Relaxed structures from a DFT study of CHNCH adsorbed on Pt(111)

They can include metastable forms and reference structures, such as a clean host or a free molecule. Learned potentials proposed many of the starting structures, and made any amorphous part.

A slab (C2H2NPt76), relaxed in rev-vdW-DF2 with the first 38 atoms held:
81
Lattice="12.1874 0 0 -6.0937 10.5546 0 0 0 22.5" pbc="T T F"
Pt 0 0 6
Pt 4.811 0.555 6
Pt 9.622 1.111 6
Pt 2.245 1.667 6
Pt 7.056 2.222 6
Pt -0.321 2.777 6
Pt 4.49 3.333 6
Pt 9.301 3.889 6
Pt 1.924 4.444 6
Pt 6.735 5 6
Pt -0.641 5.555 6
Pt 4.169 6.111 6
Pt -3.207 6.666 6
Pt 1.604 7.222 6
Pt 6.414 7.777 6
Pt -0.962 8.333 6
Pt 3.849 8.888 6
Pt -3.528 9.444 6
Pt 1.283 9.999 6
Pt 3.207 0.37 8.283
Pt 8.018 0.926 8.283
Pt 0.641 1.481 8.283
Pt 5.452 2.037 8.283
Pt 10.263 2.592 8.283
Pt 2.886 3.148 8.283
Pt 7.697 3.703 8.283
Pt 0.321 4.259 8.283
Pt 5.132 4.814 8.283
Pt -2.245 5.37 8.283
Pt 2.566 5.925 8.283
Pt 7.377 6.481 8.283
Pt 0 7.036 8.283
Pt 4.811 7.592 8.283
Pt -2.566 8.147 8.283
Pt 2.245 8.703 8.283
Pt -5.132 9.258 8.283
Pt -0.321 9.814 8.283
Pt 4.49 10.369 8.283
Pt 11.233 1.302 10.528
Pt 8.662 2.416 10.536
Pt 1.296 2.946 10.532
Pt 6.097 3.51 10.543
Pt -1.276 4.092 10.54
Pt 3.536 4.603 10.54
Pt 8.349 5.202 10.534
Pt 0.967 5.733 10.541
Pt 5.775 6.287 10.532
Pt 3.206 7.396 10.537
Pt 5.457 9.067 10.539
Pt 2.9 10.184 10.515
Pt 1.618 0.165 10.567
Pt 6.411 0.739 10.551
Pt 3.871 1.81 10.588
Pt -1.586 6.889 10.59
Pt -4.158 7.976 10.566
Pt 0.637 8.513 10.553
Pt -1.92 9.626 10.603
Pt 12.153 0.028 12.824
Pt 9.634 1.131 12.824
Pt 2.238 1.688 12.837
Pt 7.076 2.231 12.838
Pt -0.319 2.796 12.827
Pt 4.5 3.312 12.845
Pt 9.314 3.901 12.829
Pt 1.93 4.448 12.829
Pt 6.738 4.992 12.83
Pt -0.631 5.579 12.842
Pt 4.172 6.097 12.827
Pt -3.204 6.655 12.838
Pt 1.625 7.213 12.839
Pt 6.383 7.746 12.825
Pt 3.859 8.883 12.828
Pt 1.363 10.009 12.78
Pt 4.837 0.541 12.989
Pt -0.937 8.358 12.996
Pt -3.643 9.433 12.968
C -1.071 9.732 14.561
C -3.356 9.462 14.914
H -0.132 9.844 15.12
N -2.172 9.602 15.383
H -4.212 9.36 15.593

A slab (C2H2NPt76), relaxed in rev-vdW-DF2 with the first 38 atoms held:
81
Lattice="12.1874 0 0 -6.0937 10.5546 0 0 0 22.5" pbc="T T F"
Pt 0 0 6
Pt 4.811 0.555 6
Pt 9.622 1.111 6
Pt 2.245 1.667 6
Pt 7.056 2.222 6
Pt -0.321 2.777 6
Pt 4.49 3.333 6
Pt 9.301 3.889 6
Pt 1.924 4.444 6
Pt 6.735 5 6
Pt -0.641 5.555 6
Pt 4.169 6.111 6
Pt -3.207 6.666 6
Pt 1.604 7.222 6
Pt 6.414 7.777 6
Pt -0.962 8.333 6
Pt 3.849 8.888 6
Pt -3.528 9.444 6
Pt 1.283 9.999 6
Pt 3.207 0.37 8.283
Pt 8.018 0.926 8.283
Pt 0.641 1.481 8.283
Pt 5.452 2.037 8.283
Pt 10.263 2.592 8.283
Pt 2.886 3.148 8.283
Pt 7.697 3.703 8.283
Pt 0.321 4.259 8.283
Pt 5.132 4.814 8.283
Pt -2.245 5.37 8.283
Pt 2.566 5.925 8.283
Pt 7.377 6.481 8.283
Pt 0 7.036 8.283
Pt 4.811 7.592 8.283
Pt -2.566 8.147 8.283
Pt 2.245 8.703 8.283
Pt -5.132 9.258 8.283
Pt -0.321 9.814 8.283
Pt 4.49 10.369 8.283
Pt 6.418 0.739 10.531
Pt 3.842 1.853 10.532
Pt 8.667 2.39 10.528
Pt 1.282 2.963 10.544
Pt 6.094 3.518 10.535
Pt -1.281 4.06 10.536
Pt 3.528 4.643 10.537
Pt 8.338 5.177 10.538
Pt 0.966 5.743 10.534
Pt 5.774 6.304 10.538
Pt -1.605 6.847 10.537
Pt -4.17 7.961 10.534
Pt 0.643 8.516 10.541
Pt -1.927 9.631 10.529
Pt 1.587 0.182 10.573
Pt 11.242 1.272 10.589
Pt 3.225 7.433 10.581
Pt 5.454 9.089 10.603
Pt 2.904 10.16 10.587
Pt 4.804 0.572 12.828
Pt 9.594 1.155 12.836
Pt 2.269 1.697 12.836
Pt 7.05 2.24 12.829
Pt -0.324 2.811 12.844
Pt 4.494 3.341 12.827
Pt 9.3 3.903 12.831
Pt 1.922 4.455 12.834
Pt 6.732 5.002 12.833
Pt -0.65 5.569 12.828
Pt 4.169 6.105 12.837
Pt -3.204 6.667 12.831
Pt 1.576 7.211 12.831
Pt 6.432 7.76 12.822
Pt -0.966 8.341 12.83
Pt -3.502 9.443 12.818
Pt 1.243 10.025 12.827
Pt 0.023 0.051 13.008
Pt 3.791 8.868 13.016
C 3.903 9.278 14.907
C 6.067 10.142 14.89
H 3.002 9.175 15.525
N 4.993 9.699 15.505
H -5.207 10.244 15.491

A slab (C2H2NPt76), relaxed in rev-vdW-DF2 with the first 38 atoms held:
81
Lattice="12.1874 0 0 -6.0937 10.5546 0 0 0 22.5" pbc="T T F"
Pt 0 0 6
Pt 4.811 0.555 6
Pt 9.622 1.111 6
Pt 2.245 1.667 6
Pt 7.056 2.222 6
Pt -0.321 2.777 6
Pt 4.49 3.333 6
Pt 9.301 3.889 6
Pt 1.924 4.444 6
Pt 6.735 5 6
Pt -0.641 5.555 6
Pt 4.169 6.111 6
Pt -3.207 6.666 6
Pt 1.604 7.222 6
Pt 6.414 7.777 6
Pt -0.962 8.333 6
Pt 3.849 8.888 6
Pt -3.528 9.444 6
Pt 1.283 9.999 6
Pt 3.207 0.37 8.283
Pt 8.018 0.926 8.283
Pt 0.641 1.481 8.283
Pt 5.452 2.037 8.283
Pt 10.263 2.592 8.283
Pt 2.886 3.148 8.283
Pt 7.697 3.703 8.283
Pt 0.321 4.259 8.283
Pt 5.132 4.814 8.283
Pt -2.245 5.37 8.283
Pt 2.566 5.925 8.283
Pt 7.377 6.481 8.283
Pt 0 7.036 8.283
Pt 4.811 7.592 8.283
Pt -2.566 8.147 8.283
Pt 2.245 8.703 8.283
Pt -5.132 9.258 8.283
Pt -0.321 9.814 8.283
Pt 4.49 10.369 8.283
Pt 6.43 0.743 10.516
Pt 11.232 1.273 10.55
Pt 8.659 2.415 10.525
Pt 6.093 3.538 10.542
Pt -1.266 4.047 10.532
Pt 3.538 4.615 10.544
Pt 8.346 5.194 10.539
Pt 0.98 5.695 10.542
Pt -1.586 6.829 10.538
Pt 3.218 7.378 10.528
Pt 0.665 8.493 10.531
Pt -1.894 9.612 10.524
Pt 2.895 10.178 10.532
Pt 1.609 0.161 10.601
Pt 3.837 1.84 10.568
Pt 1.309 2.902 10.597
Pt 5.798 6.329 10.591
Pt -4.156 7.971 10.591
Pt 5.469 9.053 10.551
Pt 4.901 0.565 12.791
Pt 9.55 1.15 12.829
Pt 7.055 2.244 12.823
Pt -0.338 2.763 12.848
Pt 4.505 3.328 12.834
Pt 9.303 3.897 12.831
Pt 1.946 4.372 12.847
Pt 6.761 5.051 12.842
Pt -0.602 5.506 12.836
Pt 4.193 6.089 12.838
Pt -3.149 6.633 12.847
Pt 1.633 7.168 12.829
Pt -0.856 8.26 12.839
Pt 3.786 8.839 12.792
Pt 1.295 9.984 12.829
Pt 11.993 0.013 12.872
Pt -3.317 9.375 12.867
Pt 2.194 1.525 13.03
Pt 6.484 7.886 13.04
C 2.382 0.009 14.536
C 6.379 9.462 14.54
H 3.218 0.302 15.184
H 5.568 9.142 15.208
N -4.736 9.975 15.161
